reaction Ru(C2H5)Cp(CO)2* + O* → Ru(C2H5)(CO)2* + cyclo[CH(O)CHCHCHCH]* on Ru(10-15) by harmonic transition-state theory on rev-vdW-DF2 (remark: this method missed its lab check on barriers; the saddle is only one stage's, and another may be higher; DFT didn't follow the whole path; the saddle is mainly another motion than the bond's breaking) -> log10 of the forward rate constant in s⁻¹ (200 °C, per site at unit coverages) -6.7, log10 of the forward rate constant in s⁻¹ (300 °C, per site at unit coverages) -3.3, log10 of the forward rate constant in s⁻¹ (400 °C, per site at unit coverages) -0.9, log10 of the backward rate constant in s⁻¹ (300 °C, per site at unit coverages) -8.2
CHOH* → CH* + OH* step on the Al-terminated (110) facet of γ-TiAl by harmonic transition-state theory on r2SCAN+rVV10//rev-vdW-DF2 (remark: the same calculation in rev-vdW-DF2 missed its lab check on barriers; the slab's lower magnetic state isn't used) -> log10 of the forward rate constant in s⁻¹ (200 °C) 12.7, log10 of the forward rate constant in s⁻¹ (300 °C) 12.8, log10 of the forward rate constant in s⁻¹ (400 °C) 12.8, log10 of the backward rate constant in s⁻¹ (300 °C, per site at unit coverages) -7.5
the reaction CH3CH* → CH3* + CH* on Ir(111) by harmonic transition-state theory on optB88-vdW//rev-vdW-DF2 (remark: the same calculation in rev-vdW-DF2 missed its lab check on barriers) -> log10 of the forward rate constant in s⁻¹ (200 °C) 3.0, log10 of the forward rate constant in s⁻¹ (300 °C) 4.7, log10 of the forward rate constant in s⁻¹ (400 °C) 6.0, log10 of the backward rate constant in s⁻¹ (300 °C, per site at unit coverages) -0.2
elementary step CH3CH(CH3)C(CH3)CH3* → CH3C(CH3)C(CH3)CH3* + H* on the Ru/Si-terminated (110) surface of RuSi in the CsCl structure type by harmonic transition-state theory on RPBE//rev-vdW-DF2 -> log10 of the forward rate constant in s⁻¹ (200 °C) 11.8, log10 of the forward rate constant in s⁻¹ (300 °C) 12.1, log10 of the forward rate constant in s⁻¹ (400 °C) 12.4, log10 of the backward rate constant in s⁻¹ (300 °C, per site at unit coverages) 13.1
Ta(CH3O)3(NH)* decomposition to Ta(CH3O)2(NH)* and CH3O* over the N-terminated (10-11) facet of epsilon-TaN by harmonic transition-state theory on rev-vdW-DF2 (remark: this method missed its lab check on barriers) -> log10 of the forward rate constant in s⁻¹ (200 °C) 7.9, log10 of the forward rate constant in s⁻¹ (300 °C) 9.0, log10 of the forward rate constant in s⁻¹ (400 °C) 9.7, log10 of the backward rate constant in s⁻¹ (300 °C, per site at unit coverages) 0.5
breakdown of CH3C(CH3)(O)NC(CH3)N already adsorbed on copper (111) into CH3C(CH3)O* and CH3C(N)N* by harmonic transition-state theory on RPBE//rev-vdW-DF2 -> log10 of the forward rate constant in s⁻¹ (200 °C) 4.0, log10 of the forward rate constant in s⁻¹ (300 °C) 5.7, log10 of the forward rate constant in s⁻¹ (400 °C) 6.9, log10 of the backward rate constant in s⁻¹ (300 °C, per site at unit coverages) 7.5
reaction ScCp2Cl* + Al* → ScCp2* + AlCl* on Al/Sc-terminated Al3Sc(111) by harmonic transition-state theory on r2SCAN+rVV10//rev-vdW-DF2 (remark: the same calculation in rev-vdW-DF2 missed its lab check on barriers) -> log10 of the forward rate constant in s⁻¹ (200 °C, per site at unit coverages) 7.5, log10 of the forward rate constant in s⁻¹ (300 °C, per site at unit coverages) 8.4, log10 of the forward rate constant in s⁻¹ (400 °C, per site at unit coverages) 9.1, log10 of the backward rate constant in s⁻¹ (300 °C, per site at unit coverages) 8.2
the reaction SiClI* → SiCl* + I* on Si-terminated IrSi(011) (axes b < a < c) by harmonic transition-state theory on optB88-vdW//rev-vdW-DF2 (remark: the same calculation in rev-vdW-DF2 missed its lab check on barriers; no saddle, as the path falls straight to the products) -> log10 of the forward rate constant in s⁻¹ (200 °C) 8.5, log10 of the forward rate constant in s⁻¹ (300 °C) 9.3, log10 of the forward rate constant in s⁻¹ (400 °C) 9.8, log10 of the backward rate constant in s⁻¹ (300 °C, per site at unit coverages) 9.7
reaction HF* + O* → OH* + F* on Co(0001) by harmonic transition-state theory on optB88-vdW//rev-vdW-DF2 (remark: the same calculation in rev-vdW-DF2 missed its lab check on barriers; a lower minimum lies just before the saddle) -> log10 of the forward rate constant in s⁻¹ (200 °C, per site at unit coverages) 13.0, log10 of the forward rate constant in s⁻¹ (300 °C, per site at unit coverages) 13.0, log10 of the forward rate constant in s⁻¹ (400 °C, per site at unit coverages) 12.6
breakdown of MoO(OH) already adsorbed on molybdenum (111) into MoO* and OH* by harmonic transition-state theory on optB88-vdW//rev-vdW-DF2 (remark: the same calculation in rev-vdW-DF2 missed its lab check on barriers; no saddle was found on the path) -> log10 of the forward rate constant in s⁻¹ (200 °C) 7.9, log10 of the forward rate constant in s⁻¹ (300 °C) 9.1, log10 of the forward rate constant in s⁻¹ (400 °C) 10.0, log10 of the backward rate constant in s⁻¹ (300 °C, per site at unit coverages) 11.8
dissociation of adsorbed CHCHCHC into adsorbed CCHCHC and H on the N/Ti-terminated TiN(100) surface by harmonic transition-state theory on RPBE//rev-vdW-DF2 -> log10 of the forward rate constant in s⁻¹ (200 °C) -5.8, log10 of the forward rate constant in s⁻¹ (300 °C) -2.7, log10 of the forward rate constant in s⁻¹ (400 °C) -0.4, log10 of the backward rate constant in s⁻¹ (300 °C, per site at unit coverages) 8.6
the reaction CH2OH* → CH2* + OH* on Si-terminated C49-TiSi2(021) (axes a < c < b) by harmonic transition-state theory on RPBE//rev-vdW-DF2 (remark: the surface itself rearranges) -> log10 of the forward rate constant in s⁻¹ (200 °C) 3.2, log10 of the forward rate constant in s⁻¹ (300 °C) 5.0, log10 of the forward rate constant in s⁻¹ (400 °C) 6.2, log10 of the backward rate constant in s⁻¹ (300 °C, per site at unit coverages) -6.0
reaction Rh(PF3)* → Rh* + PF3* on Si-terminated MnP-type RhSi(011) (axes b < a < c) by harmonic transition-state theory on r2SCAN+rVV10//rev-vdW-DF2 (remark: the same calculation in rev-vdW-DF2 missed its lab check on barriers) -> log10 of the forward rate constant in s⁻¹ (200 °C) -4.4, log10 of the forward rate constant in s⁻¹ (300 °C) -1.4, log10 of the forward rate constant in s⁻¹ (400 °C) 0.6, log10 of the backward rate constant in s⁻¹ (300 °C, per site at unit coverages) 5.3
the reaction Al(N(CH3)2)* → Al* + N(CH3)2* on Al-terminated RuAl(100) by harmonic transition-state theory on r2SCAN+rVV10//rev-vdW-DF2 (remark: the same calculation in rev-vdW-DF2 missed its lab check on barriers) -> log10 of the forward rate constant in s⁻¹ (200 °C) 1.7, log10 of the forward rate constant in s⁻¹ (300 °C) 3.8, log10 of the forward rate constant in s⁻¹ (400 °C) 5.2, log10 of the backward rate constant in s⁻¹ (300 °C, per site at unit coverages) 8.8
elementary step HfCl4* → HfCl3* + Cl* on the Si-terminated (210) surface of HfSi (cell with b < c < a) by harmonic transition-state theory on optB88-vdW//rev-vdW-DF2 (remark: the same calculation in rev-vdW-DF2 missed its lab check on barriers) -> log10 of the forward rate constant in s⁻¹ (200 °C) 8.7, log10 of the forward rate constant in s⁻¹ (300 °C) 9.4, log10 of the forward rate constant in s⁻¹ (400 °C) 9.8, log10 of the backward rate constant in s⁻¹ (300 °C, per site at unit coverages) 8.8, log10 of the reaction probability per collision from the gas (300 °C) 0.0
reaction CH2(a) → CH(a) + H(a) on PtSi(011), Si termination, b < a < c axis convention by harmonic transition-state theory on rev-vdW-DF2 (remark: this method missed its lab check on barriers) -> log10 of the forward rate constant in s⁻¹ (200 °C) -4.7, log10 of the forward rate constant in s⁻¹ (300 °C) -1.5, log10 of the forward rate constant in s⁻¹ (400 °C) 0.7
elementary step RhCl(PF3)2* + H* → Rh(PF3)2* + HCl* on Rh(211) by harmonic transition-state theory on rev-vdW-DF2 (remark: this method missed its lab check on barriers; a bond is so stretched that an adsorbate may be little more than its pieces; freeing the products takes more than this barrier; the barrier may be far too high, as the path may not begin at the reactant's lowest pose; probably too high; only an estimate, as no saddle converged; a reactant or product has no intact minimum) -> log10 of the forward rate constant in s⁻¹ (200 °C, per site at unit coverages) 1.2, log10 of the forward rate constant in s⁻¹ (300 °C, per site at unit coverages) 3.6, log10 of the forward rate constant in s⁻¹ (400 °C, per site at unit coverages) 5.3
reaction Cu(acac)2* → Cu(acac)* + acac* on Al-terminated θ-CuAl2(001) precovered with 1.6 acac per nm², 1.83 nm² cell, acac: acetylacetonate by harmonic transition-state theory on optB88-vdW//rev-vdW-DF2 (remark: the same calculation in rev-vdW-DF2 missed its lab check on clean surfaces' barriers; the surface itself rearranges; the layer rearranges into a higher form than its reference, and a lower one may exist; it may split as it lands; the barrier may be far too high, as the path may not begin at the reactant's lowest pose; the saddle has no imaginary mode on a rigid slab; may be too fast, as any rise to the separated fragments isn't counted) -> log10 of the forward rate constant in s⁻¹ (200 °C) 4.2, log10 of the forward rate constant in s⁻¹ (300 °C) 5.6, log10 of the forward rate constant in s⁻¹ (400 °C) 6.6
the reaction WCl* → W* + Cl* on W(110) by harmonic transition-state theory on optB88-vdW//rev-vdW-DF2 (remark: the same calculation in rev-vdW-DF2 missed its lab check on barriers) -> log10 of the forward rate constant in s⁻¹ (200 °C) 7.3, log10 of the forward rate constant in s⁻¹ (300 °C) 8.2, log10 of the forward rate constant in s⁻¹ (400 °C) 8.8, log10 of the backward rate constant in s⁻¹ (300 °C, per site at unit coverages) 9.0
reaction Al(C2H5)(Cp)* → Al(Cp)* + C2H5* on Al-terminated Al3Ti(110) by harmonic transition-state theory on rev-vdW-DF2 (remark: this method missed its lab check on barriers; the saddle has no imaginary mode on a rigid slab) -> log10 of the forward rate constant in s⁻¹ (200 °C) 11.7, log10 of the forward rate constant in s⁻¹ (300 °C) 11.8, log10 of the forward rate constant in s⁻¹ (400 °C) 11.9, log10 of the backward rate constant in s⁻¹ (300 °C, per site at unit coverages) 11.2
dissociation of adsorbed AlH2F into adsorbed AlHF and H on the Al/Rh-terminated RhAl(110) surface by harmonic transition-state theory on RPBE//rev-vdW-DF2 -> log10 of the forward rate constant in s⁻¹ (200 °C) 12.9, log10 of the forward rate constant in s⁻¹ (300 °C) 12.9, log10 of the forward rate constant in s⁻¹ (400 °C) 12.9, log10 of the reaction probability per collision from the gas (300 °C) 0.0
the reaction cyclo[CCCHCHCHCH]* → CCHCHCHCHC* on Si-terminated TiSi(210) (axes b < c < a) by harmonic transition-state theory on optB88-vdW//rev-vdW-DF2 (remark: the same calculation in rev-vdW-DF2 missed its lab check on barriers) -> log10 of the forward rate constant in s⁻¹ (200 °C) 2.2, log10 of the forward rate constant in s⁻¹ (300 °C) 4.1, log10 of the forward rate constant in s⁻¹ (400 °C) 5.4, log10 of the backward rate constant in s⁻¹ (300 °C) 4.1
dissociation of adsorbed CH3C(CH2)CH2 into adsorbed CH3C(CH)CH2 and H on the Al/Ni-terminated NiAl(110) surface by harmonic transition-state theory on r2SCAN+rVV10//rev-vdW-DF2 (remark: the same calculation in rev-vdW-DF2 missed its lab check on barriers) -> log10 of the forward rate constant in s⁻¹ (200 °C) 7.3, log10 of the forward rate constant in s⁻¹ (300 °C) 8.1, log10 of the forward rate constant in s⁻¹ (400 °C) 8.8, log10 of the backward rate constant in s⁻¹ (300 °C, per site at unit coverages) 6.0
CH2OH* → CH2* + OH* on Si-terminated NbSi2(10-12) by harmonic transition-state theory on rev-vdW-DF2 (remark: this method missed its lab check on barriers) -> log10 of the forward rate constant in s⁻¹ (200 °C) 5.7, log10 of the forward rate constant in s⁻¹ (300 °C) 7.1, log10 of the forward rate constant in s⁻¹ (400 °C) 8.0, log10 of the backward rate constant in s⁻¹ (300 °C, per site at unit coverages) -6.3
the reaction CNH* → CN* + H* on Mo/Si-terminated tetragonal MoSi2(110) by harmonic transition-state theory on r2SCAN+rVV10//rev-vdW-DF2 (remark: the same calculation in rev-vdW-DF2 missed its lab check on barriers) -> log10 of the forward rate constant in s⁻¹ (200 °C) 1.7, log10 of the forward rate constant in s⁻¹ (300 °C) 3.8, log10 of the forward rate constant in s⁻¹ (400 °C) 5.3, log10 of the backward rate constant in s⁻¹ (300 °C, per site at unit coverages) 4.9
NiCl* + H* → Ni* + HCl* on the silicon-terminated (111) surface of NiSi2 by harmonic transition-state theory on optB88-vdW//rev-vdW-DF2 (remark: the same calculation in rev-vdW-DF2 missed its lab check on barriers; the path may rise further; only an estimate, as no saddle converged) -> log10 of the forward rate constant in s⁻¹ (200 °C, per site at unit coverages) 0.1, log10 of the forward rate constant in s⁻¹ (300 °C, per site at unit coverages) 2.5, log10 of the forward rate constant in s⁻¹ (400 °C, per site at unit coverages) 4.1, log10 of the backward rate constant in s⁻¹ (300 °C, per site at unit coverages) 11.6
dissociation of adsorbed AlF2I into adsorbed AlF2 and I on the Al/Ir-terminated IrAl(110) surface by harmonic transition-state theory on rev-vdW-DF2 (remark: this method missed its lab check on barriers; a pose with a barely broken bond is lower; DFT didn't follow the whole path) -> log10 of the forward rate constant in s⁻¹ (200 °C) 12.1, log10 of the forward rate constant in s⁻¹ (300 °C) 12.2, log10 of the forward rate constant in s⁻¹ (400 °C) 12.2